Simulation summary

Crystal & Symmetry & Case & Theory & Remark & Result & lab value \\
\hline
Ge1 Rh1 Sc1(2 1 0) slab & Pnma & - & r²SCAN+rVV10 & - & surface energy σ 1.90 J m-2 & - \\
Mn7 Na32 Nb1 O32 & P1 & - & r²SCAN+U & the magnetic order is undecided & maximum local magnetic moment 3.12 μB; saturation magnetization 0.26 T; energy advantage of parallel spin alignment over the best alternative arrangement 1 meV per magnetic atom & - \\
Ni1 Ru1 Sc1(1 1 0) slab & Imma & no spin & r2SCAN meta-GGA & - & workfunction 3.81 eV & - \\
low tridymite (silica) & Cc & - & r2SCAN meta-GGA & - & computed band-gap energy 6.36 eV & SiO2 (phase not stated): band gap 9.0 eV (indirect) \\
Sc16HfGe15O56 & R-3m & - & r2SCAN meta-GGA & - & magnetic moment 0.00 μB/atom & - \\
Co2 Fe1 Y2 & Immm & - & r2SCAN meta-GGA & - & average energy of a set of vacancies 1.65 eV & - \\
MgAg2In & Fm-3m & (110) surface & RPBE & on (110), next to Ag, In and Mg & RPBE energy barrier for dissociative chemisorption of N2(g) 4.45 eV; dissociative chemisorption energy of N2 with fragments on neighbouring sites at the RPBE level 3.13 eV; RPBE energy of the N2 dissociation transition state relative to the gas-phase molecule and clean surface 4.455 eV & - \\
In1 N2 Ti3 & P63/mmc & neutral vacancy on the N sublattice, N-rich & r2SCAN meta-GGA & - & formation energy 3.69 eV & - \\
Ag2 S3 Te1 & Cc & - & r²SCAN+rVV10 & - & computed band-gap energy 1.27 eV & - \\
Pd2AgGa & P4/mmm & - & r2SCAN meta-GGA & - & computed band-gap energy 0.00 eV & - \\
Zr2RhCu & P21/m & - & r2SCAN meta-GGA & - & magnetic moment 0.00 μB/atom & - \\
Ba1 In2 S2 Te2(0 1 1) slab & Cccm & - & r²SCAN+rVV10 & - & VBM depth below vacuum 5.96 eV & - \\